| compound | space group | system | functional | remark | result |
|---|---|---|---|---|---|
| KLiZnO2 | C2/m | (100) surface, 9.3 Å film | OFR2 | - | valence band maximum below the vacuum level 2.86 eV |
| La5Se4S | I4/mmm | (100) surface, 6.3 Å film | r²SCAN | - | surface energy per unit area 0.95 J/m^2 |
| LiSbF$_{6}$ | R$\bar{3}$, no. 148 | Hg dopant on a Li site, 1-in-4 replacement | r2SCAN+D4 | - | M$_{tot}$ per cell 1 μ_B; maximum atom-resolved spin moment 0.372 μ_B |
| MgHfZrZn(110) | P4mm, no. 99 | 10.9 Å thick film | BLYP | - | electronic DOS in a window of about ±0.2 eV centered on the Fermi energy 0.974 states/eV per atom |
| Cu$_{2}$HfS$_{3}$(100) | P2$_{1}$/m, no. 11 | 18.1 Å thick film | PBEsol | - | surface energy per unit area 0.34 J/m^2 |
| SrCaGa$_{2}$(010) | Amm2, no. 38 | 8.5 Å thick film | HSE12 | doubtful: it includes the strain energy of another functional's geometry | surface energy per unit area 0.66 J/m^2 |
| Zr$_{2}$TiSn$_{2}$Se$_{10}$ | P3m1, no. 156 | neutral Ti-on-Zr antisite defect (site 2 of 2), 45-atom supercell, elemental reference states | r2SCAN+rVV10+SOC | doubtful: it includes the strain energy of another functional's geometry | defect formation enthalpy ΔH$_{f}$ 0.96 eV |
| ScNi2B | P3212 | Co substituting for Ni, 1 in 18 | HSE06 | doubtful: it includes the strain energy of another functional's geometry | substitutional energy 0.84 eV |
| RuRhAlSi | F-43m | - | mBEEF | - | electronic DOS in a window of about ±0.4 eV centered on the Fermi energy 0.323 states/eV per atom |
| Pd6NiAl2 | Fmmm | (010) surface, 10.3 Å film | HSE06 | doubtful: it includes the strain energy of another functional's geometry | surface energy per unit area 1.33 J/m^2 |
| La$_{2}$Ce$_{4}$CoSn$_{2}$ | Amm2, no. 38 | - | PBEsol | - | mean separation ⟨d⟩ between cerium and its 2 closest neighbors 3.033 Å |
| Cs2Rb2K4PdPt3Te8 | P1 | - | SCAN+rVV10 | doubtful | CBM effective mass 0.51 m_0 |